We ran HSE12 on tetragonal AlAg2Ti (P4/mmm, No. 123) and found that its bulk modulus B is 103 GPa. We ran rVV10 on trigonal TaZrSe2Te2 (P-3m1, No. 164) and found that its bulk modulus B is 36 GPa. We ran PBEsol on Fe5Ni7 (Cmmm) and found that its volume per atom is 10.7 A^3/atom. When monoclinic Sn3Pb4S6Se (Cm, No. 8) is calculated with PBEsol, the volume per atom is 25.2 A^3/atom. When Cu5O8 (F-43m) is calculated with PBEsol, the net spin moment is 0.36 μ_B/atom. When InAlCl6 (C2) is calculated with vdW-DF2, the volume per atom is 26.0 A^3/atom. When WCrPd4 (P4/mmm) is calculated with PET-OMat-S (machine-learned potential) (remark: not the ground state), the bulk modulus B is 157 GPa. When V2MnPd9 (P4/mmm) is calculated with HSE06, the theoretical band gap is 0.00 eV.